Simulation summary

N-for-O substitution in amorphous In-Zn oxide with 2 In to every 1 Zn, oxygen position formerly bound to indium at 2.09, 2.22 and 2.25 Å and zinc at 2.47 Å, Fermi level at the bottom of the conduction band, relative to half a molecule each of N2 and O2 by HSE06 hybrid DFT (remark: a learned potential made the glass; not checked against measurements, and a related check on crystals missed; one site in one model) => formation energy (charge +1) 3.64 eV
MoO(OH) adsorbed on Mo/N-terminated β-Mo2N(001) by optB88-vdW//rev-vdW-DF2 (remark: the same calculation in rev-vdW-DF2 missed its lab check) => formation energy (against Mo(s), H2O(g) and H2(g)) -2.21 eV
cyclo[C(C(C)(CH3))CHCC(C)CHCH] adsorbed on Ru(10-11) by r²SCAN+rVV10//rev-vdW-DF2 (remark: the same calculation in rev-vdW-DF2 missed its lab check) => formation energy (against CH4(g) and H2(g)) 9.62 eV
interstitial O near the interface of amorphous SiO2 on amorphous InGaZnO4, 1.1 Å into the amorphous InGaZnO4 from interface 2, bonded to 3 In at charge +2, bonded to 1 Ga + 2 Zn at charge -2, Fermi level at the VBM of amorphous InGaZnO4, against O2 molecules by r2SCAN meta-GGA (remark: one site in one model; not checked against measurements) => formation energy (charge -1) 1.73 eV
one Cl atom replacing one O atom in a-InGaZnO4 cooled at a rate of 270 K ps⁻¹, O site, original bond lengths Ga–O 1.83 Å, Zn–O 2.02 Å, In–O 2.14 and 2.21 Å, E_F at the CBM, referenced to ½Cl2 and ½O2 by HISS (remark: a learned potential made the glass; not checked against measurements; one site in one model; includes a lasting rearrangement of the glass) => formation energy (charge -1) 3.82 eV
CH2 on the (111) surface of platinum by RPBE//rev-vdW-DF2 (remark: the same calculation in rev-vdW-DF2 missed its lab check) => formation energy (against CH4(g) and H2(g)) 1.20 eV
Si-terminated TiSi(210) slab with SiCl2CH3 adsorbed (bulk axes b < c < a) by optB88-vdW//rev-vdW-DF2 (remark: the same calculation in rev-vdW-DF2 missed its lab check) => formation energy (against CH4(g), SiH4(g), HCl(g) and H2(g)) -3.01 eV
cubic W (tungsten) [Im-3m], monovacancy by r2SCAN meta-GGA (remark: this method missed its lab check on diffusion in compounds, but not in pure metals) => formation energy 3.62 eV
Nb(CH3)Cl2 surface species on a NbSi2(10-12) slab with silicon termination by r²SCAN+rVV10//rev-vdW-DF2 (remark: the same calculation in rev-vdW-DF2 missed its lab check; the surface itself rearranges) => formation energy (against Nb(s), CH4(g), HCl(g) and H2(g)) -3.26 eV
tmm adsorbed on Mo(111), tmm: trimethylenemethane by rev-vdW-DF2 (remark: this method missed its lab check) => formation energy (against CH4(g) and H2(g)) 2.23 eV
TaF surface species on an Al3Ta(110) slab with aluminum termination by RPBE//rev-vdW-DF2 (remark: the same calculation in rev-vdW-DF2 missed its lab check) => formation energy (against Ta(s), HF(g) and H2(g)) -0.24 eV
CH3CH(CH3)NCCH3 surface species on a CoSi2(111) slab with silicon termination by rev-vdW-DF2 (remark: this method missed its lab check) => formation energy (against CH4(g), NH3(g) and H2(g)) 3.22 eV